Calculated properties

With SevenNet-0 (machine-learned potential), we obtain for the (11-20) surface of LaRh2CoGa4 (space group R-3m) (8.3 Å film) a surface energy of 1.21 J m-2.